PBE gives a BaIr3B2(11-21) slab (P6/mmm) a surface energy of 1.3 J/m^2.
PBE gives a LaAl2Ge2(0 0 1) slab (I4/mmm) a surface energy of 0.6 J/m^2.